Calculated properties

* MgZnHfSnO6 [R3, rhombohedral]: PBEsol formation energy -2.46 eV/atom
* TiP2O7 [P21, monoclinic]: LDA (remark: doubtful: it includes the strain energy of another functional's geometry) formation energy -2.71 eV/atom
* NiBNBi [P4/nmm, tetragonal], 2D slab, 1 layer thick: PBE+D3(BJ) formation energy 0.20 eV/atom
* Cs2NaScF6 [Fm-3m, cubic]: PBE (remark: doubtful: it includes the strain energy of another functional's geometry) formation energy -3.47 eV/atom
* SnSi4C5 [R3m, rhombohedral]: PBE formation energy 0.05 eV/atom
* BaSr2Si6N2O12 [P-3, trigonal]: r2SCAN+rVV10 (remark: doubtful: it includes the strain energy of another functional's geometry) formation energy -2.99 eV/atom
* InSbSTe2 [R3m, rhombohedral], 2D slab, 1 layer thick: PBEsol+D3 (remark: doubtful: it includes the strain energy of another functional's geometry) formation energy -0.15 eV/atom
* InGaAlAs3 [Cm, monoclinic]: PET-OMat-S (machine-learned potential) formation energy -0.34 eV/atom
* Zn2Sn2GeO8 [C2/m]: MACE-MPA-0 (machine-learned potential) formation energy -1.64 eV/atom
* MoW3S4Te4, 2D slab: r²SCAN formation energy -0.44 eV/atom
* Au2CuSn3 [P-31m]: PBE formation energy -0.13 eV/atom
* HfWTe8 [P422]: PW91 (remark: doubtful: it includes the strain energy of another functional's geometry) formation energy -0.22 eV/atom
* Fe2VN3 [P3m1, trigonal]: PBEsol (remark: doubtful) formation energy -0.51 eV/atom
* Ti3Cr2N5 [C2/m, monoclinic]: LAK (remark: doubtful: it includes the strain energy of another functional's geometry) formation energy -1.34 eV/atom
* Sn2GeS3Se3 [P31m, trigonal]: PBE+D3(BJ) formation energy -0.36 eV/atom
* Sc4AlGaN6 [C2/m]: WC (remark: doubtful: it includes the strain energy of another functional's geometry) formation energy -1.56 eV/atom